Computed values

GaZrMoO₆ (gallium zirconium molybdenum oxide) (space group #102) by r2SCAN+U -> Ga 4s electron count per atom (filled states) 0.5, band center ε_4s − E_VBM of occupied Ga states -6.45 eV, Ga 4p electron count per atom (filled states) 0.7, band center ε_4p − E_VBM of occupied Ga states -4.65 eV, Zr 4d electron count per atom (filled states) 1.7, band center ε_4d − E_VBM of occupied Zr states -3.96 eV
Hf4C3N (space group Pm-3m) by r2SCAN -> Hf 5d electron count per atom (filled states) 2.6, EF-referenced center of mass of the occupied Hf 5d partial DOS -4.20 eV, C 2p electron count per atom (filled states) 3.4, EF-referenced center of mass of the occupied C 2p partial DOS -3.46 eV, N 2p electron count per atom (filled states) 4.1, EF-referenced center of mass of the occupied N 2p partial DOS -5.03 eV